Computed values

(110)-oriented MnAu4 surface (No. 87), outermost layer Au, subsurface Au and Mn by r2SCAN meta-GGA → Au surface-atom displacement along the outward normal, referenced to the slab center -0.16 angstrom
(101)-oriented BaZn2Sb2 surface (No. 62), outermost layer Zn (out of BaZn), subsurface Ba (out of BaZn) and Sb by r2SCAN+rVV10 → Zn surface-atom displacement along the outward normal, referenced to the slab center -1.36 angstrom
V2O(PO4) (No. 141), (001) face, outermost layer a half-occupied layer of V, subsurface 2 O by r2SCAN meta-GGA → V surface-atom displacement along the outward normal, referenced to the slab center -0.51 angstrom
UO2(IO3)2 (P21/c), (011) surface, ending in I over O by r2SCAN meta-GGA → I surface-atom displacement along the outward normal, referenced to the slab center 0.37 angstrom
(001)-oriented Hf4NiP surface (No. 124), outermost layer a half-occupied layer of NiP, subsurface 4 Hf by r2SCAN meta-GGA → Ni surface-atom displacement along the outward normal, referenced to the slab center -0.14 angstrom, P surface-atom displacement along the outward normal, referenced to the slab center -0.26 angstrom
(110)-oriented La2Pd2Bi surface (No. 127), outermost layer a half-occupied layer of Bi, subsurface La by r2SCAN+rVV10 → Bi surface-atom displacement along the outward normal, referenced to the slab center -0.25 angstrom
(10-10)-oriented BaPd3Cu2 surface (No. 191), outermost layer a half-occupied layer of BaPd, subsurface Cu by r2SCAN meta-GGA → Ba surface-atom displacement along the outward normal, referenced to the slab center -0.32 angstrom, Pd surface-atom displacement along the outward normal, referenced to the slab center -0.18 angstrom
(111)-oriented thorium titanate surface (No. 15), outermost layer O, subsurface O and TiO2 by r2SCAN meta-GGA → O surface-atom displacement along the outward normal, referenced to the slab center -0.08 angstrom
(010)-oriented Ba2F5 surface (No. 72), outermost layer a half-occupied layer of F, subsurface F and Ba by r2SCAN meta-GGA → F surface-atom displacement along the outward normal, referenced to the slab center -0.08 angstrom
(101)-oriented tungsten semicarbide surface (No. 58), outermost layer W, subsurface C by r2SCAN meta-GGA → W surface-atom displacement along the outward normal, referenced to the slab center -0.32 angstrom
CoNi8 (I4/mmm), (301) surface, ending in CoNi8 over CoNi8 by r2SCAN meta-GGA → Ni surface-atom displacement along the outward normal, referenced to the slab center -0.02 angstrom, Co surface-atom displacement along the outward normal, referenced to the slab center -0.04 angstrom
(10-10)-oriented Ba3CaIr2O9 surface (No. 164), outermost layer a half-occupied layer of O, subsurface O by r2SCAN meta-GGA → O surface-atom displacement along the outward normal, referenced to the slab center -0.29 angstrom
(100)-oriented NpOs2 surface (No. 227), outermost layer a half-occupied layer of Os, subsurface Np by r2SCAN meta-GGA → Os surface-atom displacement along the outward normal, referenced to the slab center -0.52 angstrom
(100)-oriented Cu2HgSnTe2S2 surface (No. 5), outermost layer a half-occupied layer of Cu, subsurface Te by r2SCAN+rVV10 → Cu surface-atom displacement along the outward normal, referenced to the slab center -1.21 angstrom
(100)-oriented U2Mo3Si4 surface (No. 14), outermost layer Si, subsurface U by r2SCAN meta-GGA → Si surface-atom displacement along the outward normal, referenced to the slab center -0.03 angstrom
(102)-oriented Ba5Hf4S13 surface (No. 139), outermost layer BaS, subsurface HfS2 by r2SCAN+rVV10 → Ba surface-atom displacement along the outward normal, referenced to the slab center -0.41 angstrom, S surface-atom displacement along the outward normal, referenced to the slab center -0.34 angstrom